First-principles data

[HSE] Ba₂BiCmO₆ (P2₁/c): theoretical least direct gap = 2.62 eV
[HSE] InSbO₄ (indium antimonate) (P2₁/c): theoretical least direct gap = 2.94 eV, theoretical band gap with spin-orbit coupling = 2.94 eV, theoretical least direct gap with spin-orbit coupling = 2.94 eV
[HSE] Ba2RuO3 (Immm): theoretical least direct gap = 1.25 eV
[HSE] Ba₂TiSe₄ (I4/mmm): theoretical least direct gap = 0.47 eV, theoretical band gap with spin-orbit coupling = 0.16 eV, theoretical least direct gap with spin-orbit coupling = 0.33 eV